{"compound": "amorphous In-Ga-Zn oxide (In:Ga:Zn = 4:2:3)", "system": "O atom (neighbours In at 2.16 Å (which has 5 O), In at 2.27 Å (5 O), In at 2.29 Å (6 O), In at 2.38 Å (6 O); 2.02 Å from the defect) at an O vacancy (charge +2; the missing O was bonded to 3 In and 1 Ga; nearest metals In at 2.0 Å, In at 2.4 Å, In at 2.7 Å, Ga at 2.9 Å and In at 3.2 Å)", "method": "LAK with a full core hole on r²SCAN geometries", "remark": "such values missed their lab check; a learned potential made the glass", "shift of the onset of the O K-edge absorption (relative to the same atom without the defect) [eV]": -0.27, "shift of the centroid of the O K-edge absorption (relative to the same atom without the defect) [eV]": -0.38}
{"compound": "amorphous In-Ga-Zn-O (In:Ga:Zn = 2:1:2)", "system": "In atom (bonded to 5 O; 2.89 Å from the defect) at an O vacancy holding one H (charge +1; as H on metal; the missing O was bonded to 1 In, 1 Ga and 2 Zn; nearest metals Zn at 2.0 Å, Zn at 2.0 Å, Ga at 2.2 Å, In at 2.9 Å and Zn at 3.1 Å)", "method": "HSE06 on r²SCAN geometries", "remark": "such values missed their lab check, which had only other elements; a learned potential made the glass; includes a lasting rearrangement of the glass", "quadrupole coupling C_Q of ¹¹⁵In [MHz]": 238}
{"compound": "a free-standing (101) film of 8 cation layers cut from polar orthorhombic (Pca21) HfO2", "system": "polar axis c, with 1 × (3 O replaced by 2 N) on each face per 36 Å² cell, faces named by its polarization as cut", "method": "r²SCAN+rVV10", "remark": "not checked against measurements; the film left that phase as it relaxed, and what it became depends on the search", "excess stress per face along the cell's 5.01 Å edge (positive if tensile) [N/m]": -3.51, "excess stress per face perpendicular to the cell's 5.01 Å edge (positive if tensile) [N/m]": 7.13, "magnitude of the shear excess stress per face along the cell's 5.01 Å edge [N/m]": 0.02}
{"compound": "InGaZnO4 in the amorphous state", "system": "O atom (bonded to 3 Ga at 1.87 to 1.98 Å), quenched sample no. 8, free of defects", "method": "HSE06 on r²SCAN geometries", "remark": "such values missed their lab check; a learned potential made the glass", "quadrupole coupling C_Q of ¹⁷O [MHz]": 3.31}
{"compound": "the gas-phase dissociation FeCl(CO) → FeCl + CO", "method": "B2GP-PLYP-D3(BJ)//ωB97X-D3(BJ)", "remark": "not checked against measurements; spin-contaminated; a ground state's spin is unsure", "bond dissociation energy at 0 K [eV]": 1.32}
{"compound": "the aqueous cleavage of the Si-Si bond of SiH(SiH3)2-SiH3 (a cluster model of silicon) by OH⁻ with N(CH3)4⁺", "system": "3 further explicit waters, etchant at 1 mol/L, its parts already together, associative path", "method": "ωB97M-V/SMD//B3LYP-D4", "remark": "this method missed its lab check", "Gibbs energy barrier at 25 °C (largest rise from the reactants or any minimum reached first) [kJ/mol]": 52.0, "log10 of the Eyring rate per bond in s⁻¹ (25 °C, 1 mol/L of preassociated etchant)": 3.7}
{"compound": "diamond cubic Si", "space_group": "Fd-3m", "system": "interstitial Co, in the lowest form on its migration path", "method": "PBEsol", "remark": "the same calculation in r2SCAN missed its lab check", "isotropic principal value of the elastic dipole (positive if it expands the crystal) (charge +1, Fermi level at the valence band top) [eV]": 0.1}
{"compound": "bilayer of α-In2Se3-type Ga2Se3 (fourfold side down) sliding from AbBcA BaAcB to AbBcA CbBaC stacking", "system": "site letters run upward through the stack, cations lowercase and anions uppercase", "method": "LDA", "remark": "not checked against measurements; rough, as the gap is nearly or fully closed", "change in the electrostatic potential step (vacuum above minus below) [mV]": -9.7, "switchable 2D polarization (half the magnitude of the change in the vertical dipole per area) [pC/m]": 0.043, "peak interlayer shear stress (out of AbBcA BaAcB stacking) [MPa]": 313}
{"compound": "RuO4 on clean β-Mo2N(001)", "system": "associative (non-dissociative) adsorption at 0.69 nm⁻²", "method": "r²SCAN+rVV10", "remark": "partly dissociated, with a bond stretched by over 18%; the surface is metastable, as it has a lower form", "deformation energy of the surface [eV]": 2.25, "deformation energy of the adsorbate [eV]": 9.24, "interaction energy of the deformed adsorbate and surface [eV]": -20.92, "nonlocal dispersion term of the adsorption energy [eV]": -0.54, "zero-point energy change on adsorption [eV]": 0.02, "highest harmonic wavenumber of the adsorbate [cm-1]": 737}
{"compound": "clean (100) surface of TiN", "system": "reaction [C4H12NSi]* + Hf(NMe2)4 → NMe2* + [C4H12NSi]Hf(NMe2)3* (Hf(NMe2)4 = tetrakis(dimethylamido)hafnium) at a full inhibitor layer of bis(dimethylamino)dimethylsilane (bound by SiMe2(NMe2)2 → SiC4H12N* + C2H6N*; 1.1 per nm²), 1.78 nm² supercell", "method": "r²SCAN+rVV10", "remark": "not checked against measurements; a higher saddle may lie on the way; an unconfirmed saddle; other bonds change too", "transition-state energy (relative to the separated reactants) [eV]": 1.77, "activation barrier (from the adsorbed state) [eV]": 2.62}
{"compound": "initially bare NiAl(110), after adsorbing 8.7 Cl per nm²", "system": "0.92 nm² cell", "method": "r²SCAN+rVV10", "remark": "from a provisional projection", "mean ICOHP of the intact back bonds to Al before the modification (surface Ni bonded to 1 Cl of the added atoms) [eV]": -1.56, "mean ICOHP of the intact back bonds to Al after the modification (surface Ni bonded to 1 Cl of the added atoms) [eV]": -1.46}
{"compound": "SiI2OC(CH3)(CHC(CH3)(O)) adsorbed on Ni/Si-terminated NiSi(111)", "method": "rev-vdW-DF2", "remark": "some starts fell apart, so it may be short-lived", "O-Si bond length within the adsorbate [Å]": 1.64, "longest Si-I bond length within the adsorbate [Å]": 2.50}
{"compound": "amorphous In-Ga-Zn-O (In:Ga:Zn = 1:1:4)", "system": "O atom (bonded to 1 In and 3 Zn; 3.86 Å from the defect) at interstitial H (charge -1; as H on metal; nearest metals Zn at 1.7 Å, Zn at 1.8 Å, Zn at 2.4 Å, Zn at 2.6 Å and Zn at 2.6 Å)", "method": "r2SCAN", "remark": "not checked against measurements; a learned potential made the glass; usually not the lowest form at this charge; without the cell's charged background, about 0.2 eV higher per unit of positive charge; with the core hole its sign may differ", "initial-state O 1s binding-energy shift (relative to its element's mean in the defect-free film) [eV]": 0.14, "initial-state O 1s binding-energy shift (relative to the same atom without the defect) [eV]": 0.03}
{"compound": "gas-phase dissociation of the loosely bound CHFCl2⁻ complex into CHFCl⁻ and Cl", "method": "ωB97M-V//ωB97X-D3(BJ)", "remark": "not checked against measurements", "dissociation energy at 0 K [eV]": 3.00}
{"compound": "lanthanum-doped tetragonal ZrO2 (space group P42/nmc) with La on 6.25% of its cation sites and compensating vacancies on 1.56% of its O sites", "system": "in-plane lattice fixed to the polar phase's (111) plane at -2% biaxial strain, most stable orientation of this phase, one Zr30La2O63 special quasirandom structure", "method": "LDA", "remark": "not checked against measurements", "calculated band gap (counting any defect levels) [eV]": 3.85}
{"compound": "solid W(C4H6)(CO)4 (C4H6 has SMILES C=CC=C)", "system": "molecular crystal, space group P-1, 2 formula units per primitive cell, hypothetical packing copied from the Cr analogue", "method": "r²SCAN-D4//rev-vdW-DF2", "remark": "the same calculation in rev-vdW-DF2 missed its lab check on differences between like compounds; melting and decomposition are ignored; this method overstates metal-organics' vapor pressures, on average over tenfold", "log10 of the vapor pressure in Pa (0 °C)": 0.6, "log10 of the vapor pressure in Pa (25 °C)": 1.8, "log10 of the vapor pressure in Pa (50 °C)": 2.9, "log10 of the vapor pressure in Pa (100 °C)": 4.6, "sublimation temperature at a vapor pressure of 1 Torr [K]": 304}